DFT results

When Ti8C5 (R-3m) ((0001) in-plane biaxial strain of -1.5%) is calculated with MACE-MPA-0 (machine-learned potential), the energy difference ΔE with respect to the unstrained lattice is 7.119 meV per atom and the average in-plane stress (tensile positive) is -6.258 GPa. When PbSiCTe (R3m) (P = 3 GPa) is calculated with HSE06+SOC, the calculated energy gap is 0.21 eV. Measurements on TiO2 (phase not stated) at ambient pressure find a band gap of 3.03 eV (300 K). We ran r²SCAN on baddeleyite TiO2 (P = 16 GPa) and found that its calculated energy gap is 2.63 eV. We ran GGA-PBE on sulvanite-type Cu3TaS4 and found that its electron effective mass is 1.30 m₀. When tetragonal PbTiO3 ((100) in-plane biaxial strain of +1.2%) is calculated with HSE, the calculated direct band gap is 3.620 eV. When Fe2PtPd (P4/mmm) ((100) in-plane biaxial strain of -2%) is calculated with MACE-MPA-0 (machine-learned potential), the energy difference ΔE with respect to the unstrained lattice is 8.004 meV per atom and the average in-plane stress (tensile positive) is -4.705 GPa. When CdZnBi4 (F222) is calculated with GGA-PBE, the average volume per atom is 33.7 A^3/atom. When Zn2SeTe (P3m1) is calculated with GGA-PBE, the bulk modulus B0 is 45 GPa. When Mo4SeTe7 (P3m1) is calculated with rVV10, the calculated energy gap is 0.36 eV. We ran DFT-LDA on MgCdZn2O4 (I4/mmm) and found that its theoretical density is 6.655 g/cm3, its ⟨dNN⟩ is 2.067 Å, its a is 4.381 Å and its cell length c is 17.24 Å. When SrPbNb2O6 (P4/mmm) (+2% biaxial strain in the (001) plane) is calculated with optB88-vdW, the average DOS within approximately ±0.2 eV of the Fermi level is 0.333 states/eV per atom, the energy difference ΔE with respect to the unstrained lattice is 11.70 meV per atom and the average in-plane stress (tensile positive) is 6.665 GPa. When MgZn4O5 (R3m) ((0001) in-plane biaxial strain of -0.75%) is calculated with DFT-LDA, the energy difference ΔE with respect to the unstrained lattice is 1.051 meV per atom and the average in-plane stress (tensile positive) is -1.938 GPa. We ran r²SCAN on tetragonal LaC2 and found that its average DOS within approximately ±0.2 eV of the Fermi level is 0.322 states/eV per atom and its average vF is 7.553 10⁵ m/s. We ran SevenNet-l3i5 (machine-learned potential) on PbAl2ZrO6 (Imm2) ((010) in-plane biaxial strain of -4.5%) and found that its energy difference ΔE with respect to the unstrained lattice is 39.58 meV per atom and its average in-plane stress (tensile positive) is -13.07 GPa. We ran GGA-PBEsol on HfSnS4 (Cmmm) (+0.75% biaxial strain in the (001) plane) and found that its d_max from S to its first coordination shell is 2.659 Å and its out-of-plane strain ε⊥ for the (001) orientation is -0.586 %. We ran GGA-PBE on Cu2GeO2 (C2/c) (remark: doubtful) and found that its reciprocal of the direction-averaged inverse hole effective mass is 1.374 m₀.